DFT results

Calculations on the reaction SiCl* → Cl* + Si* on Co/Si-terminated CoSi(100) with RPBE//rev-vdW-DF2 (remark: not checked against measurements) yield a reaction energy (each species adsorbed separately) of -0.03 eV.